With GGA-PBEsol, we obtain for La2Ti2O5Te in P4/mmm a density of 6.304 g/cm³, an average nearest-neighbor distance of 2.204 Å, an a-axis length of 4.077 Å, a lattice constant c of 9.211 Å and an average of the 2 shortest interatomic distances from the Te site of 2.768 Å.

With GGA-PBE, we obtain for Au2Se3 in Fdd2 a density of 8.562 g/cm³, an average nearest-neighbor distance of 2.514 Å, an a-axis length of 12.04 Å, a lattice parameter b of 14.86 Å, a lattice constant c of 5.473 Å and an average distance from the Se site to its first coordination shell of 2.537 Å. In experiments on Au2Se3 (amorphous), the density is 4.65 g/cm³.

With WC, we obtain for RuZrBa2O6 in No. 12 (at the lattice parameters of Sr2ZrRuO6) a theoretical energy gap of 0.00 eV.

Calculations on SnGe3Se4 in No. 6 with rev-vdW-DF2 yield a mean atomic volume of 24.5 A^3/atom.